According to PET-OMat-S (machine-learned potential), orthorhombic Fe2CoNi in Pmma, No. 51 (remark: doubtful: it relaxed to a cell whose proportions differ from the given one's by over 8%) has a volume of 11.4 Å³/atom.
According to PET-OMat-S (machine-learned potential), tetragonal MgZnHf4N6I2 in I4/mmm, No. 139 has a volume of 15.2 Å³/atom.